iridium (Fm$\bar{3}$m), [100] tensile test at a constant confining pressure of 4 GPa, other stresses relaxed, stress and strain measured from the hydrostatically compressed state by r2SCAN → smallest Christoffel matrix eigenvalue ρv² over all directions at 10% tensile strain 136.6 GPa
monoclinic zirconium dioxide, Cr at the Zr position, total magnetic moment 3 μB for q = -1 and 4 μB for q = -2 by HISS → ΔQ in the one-dimensional configuration coordinate diagram (-1/-2) 5.92 amu^½ Å, maximum ionic displacement between the -1 and -2 charge states 0.66 Å